First-principles data

Calculations on hexagonal Hf3Ru3SiP2 (space group P-62m) with r2SCAN yield a product of resistivity and electron mean free path along the least favourable axis of 29.1 ×10⁻¹⁶ Ω m².
With r2SCAN, we obtain for orthorhombic TaCuZnGa (space group Pmmm) a product of resistivity and electron mean free path along the least favourable axis of 20.1 ×10⁻¹⁶ Ω m².
With r2SCAN, we obtain for Sc2RhPt (space group P4/mmm) a product of resistivity and electron mean free path along the least favourable axis of 11.9 ×10⁻¹⁶ Ω m².
Calculations on tetragonal Sc4RuIr (space group P4/mmm) with r2SCAN yield a product of resistivity and electron mean free path along the least favourable axis of 29.1 ×10⁻¹⁶ Ω m² and a current spin polarisation P of 4 %.
With r2SCAN, we obtain for orthorhombic ZrVB4 (space group Pbam) a product of resistivity and electron mean free path along the least favourable axis of 41.1 ×10⁻¹⁶ Ω m².
Calculations on orthorhombic TiW5 (space group Cmmm) with r2SCAN yield a product of resistivity and electron mean free path along the least favourable axis of 12.3 ×10⁻¹⁶ Ω m².
Calculations on ScZn2 (space group P-62m) with r2SCAN yield a product of resistivity and electron mean free path along the least favourable axis of 34.5 ×10⁻¹⁶ Ω m².
With r2SCAN, we obtain for tetragonal Hf4CoRh3 (space group I4/mmm) a product of resistivity and electron mean free path along the least favourable axis of 13.9 ×10⁻¹⁶ Ω m².
Calculations on tetragonal Ba2Zn3GaAl4 (space group P-4m2) with r2SCAN yield a product of resistivity and electron mean free path along the least favourable axis of 34.0 ×10⁻¹⁶ Ω m².
Calculations on tetragonal La2AgAl7 (space group P-4m2) with r2SCAN yield a product of resistivity and electron mean free path along the least favourable axis of 51.3 ×10⁻¹⁶ Ω m².
Calculations on HfZrFe (space group C2/m) with r2SCAN yield a product of resistivity and electron mean free path along the least favourable axis of 38.4 ×10⁻¹⁶ Ω m².
Calculations on tetragonal BaSrZn2 (space group P4/mmm) with r2SCAN yield a product of resistivity and electron mean free path along the least favourable axis of 20.4 ×10⁻¹⁶ Ω m².
With r2SCAN, we obtain for Sr3Al3Ge2 (space group Cmcm) a product of resistivity and electron mean free path along the least favourable axis of 94.7 ×10⁻¹⁶ Ω m².
Calculations on tetragonal Ca4Cu3Sb8 (space group P-4m2) with r2SCAN+rVV10 yield a product of resistivity and electron mean free path along the least favourable axis of 74.5 ×10⁻¹⁶ Ω m².
Calculations on La7Mg3Rh2 (space group Cm) with r2SCAN yield a product of resistivity and electron mean free path along the least favourable axis of 59.8 ×10⁻¹⁶ Ω m².
With r2SCAN, we obtain for tetragonal HfZrTi2P2 (space group I4mm) a product of resistivity and electron mean free path along the least favourable axis of 52.4 ×10⁻¹⁶ Ω m².
Calculations on tetragonal TaNb2W (space group P4/mmm) with r2SCAN yield a product of resistivity and electron mean free path along the least favourable axis of 5.60 ×10⁻¹⁶ Ω m².
With r2SCAN, we obtain for monoclinic La2GaAl2 (space group C2/m) a product of resistivity and electron mean free path along the least favourable axis of 33.8 ×10⁻¹⁶ Ω m².
Calculations on orthorhombic Ca2YGa8 (space group Immm) with r2SCAN yield a product of resistivity and electron mean free path along the least favourable axis of 85.0 ×10⁻¹⁶ Ω m².
Calculations on Nb4VRu (space group P4/mmm) with r2SCAN yield a product of resistivity and electron mean free path along the least favourable axis of 15.6 ×10⁻¹⁶ Ω m².
With r2SCAN, we obtain for tetragonal Sc2Ir5GaSi2 (space group P4/mbm) a product of resistivity and electron mean free path along the least favourable axis of 72.4 ×10⁻¹⁶ Ω m².
With r2SCAN, we obtain for orthorhombic Sr2PdGa5 (space group Cmcm) a product of resistivity and electron mean free path along the least favourable axis of 58.3 ×10⁻¹⁶ Ω m².
Calculations on tetragonal Mg2Pt5GaB2 (space group P4/mbm) with r2SCAN yield a product of resistivity and electron mean free path along the least favourable axis of 24.7 ×10⁻¹⁶ Ω m².
Calculations on rhombohedral YSc3Al8 (space group R3m) with r2SCAN yield a product of resistivity and electron mean free path along the least favourable axis of 17.1 ×10⁻¹⁶ Ω m².
Calculations on NbMo3Ga2C2 (space group P3m1) with r2SCAN yield a product of resistivity and electron mean free path along the least favourable axis of 29.6 ×10⁻¹⁶ Ω m².
Calculations on tetragonal Ta2Co2Au (space group P4/mbm) with r2SCAN yield a product of resistivity and electron mean free path along the least favourable axis of 21.6 ×10⁻¹⁶ Ω m².
With r2SCAN+U, we obtain for rhombohedral Pb2ZnCoO6 (space group R3) a product of resistivity and electron mean free path along the least favourable axis of 748 ×10⁻¹⁶ Ω m².
Calculations on orthorhombic Sr5YIn6 (space group Immm) with r2SCAN yield a product of resistivity and electron mean free path along the least favourable axis of 32.4 ×10⁻¹⁶ Ω m².
With r2SCAN, we obtain for orthorhombic Mn4Fe2P3 (space group Amm2) a product of resistivity and electron mean free path along the least favourable axis of 24.4 ×10⁻¹⁶ Ω m² and a current spin polarisation P of 30 %.
With r2SCAN, we obtain for tetragonal VMnAl (space group I4mm) a product of resistivity and electron mean free path along the least favourable axis of 353 ×10⁻¹⁶ Ω m².
Calculations on orthorhombic V12AlSb3 (space group Pmmm) with r2SCAN yield a product of resistivity and electron mean free path along the least favourable axis of 21.1 ×10⁻¹⁶ Ω m² and a current spin polarisation P of 1 %.
Calculations on tetragonal Y2Ru2In (space group P4/mbm) with r2SCAN yield a product of resistivity and electron mean free path along the least favourable axis of 28.5 ×10⁻¹⁶ Ω m².